DFT results

Compound  Theory  Remark  Energy penalty for substitutional occupancy by Ta relative to its most stable state there [eV]  Energy difference between the substitutional Ta–vacancy pair on Ru sites and the most stable state of Ta there [eV]
Ta diffusion in bulk hcp Ru  RPBE  the same calculation in r2SCAN missed its lab check  0.00  2.57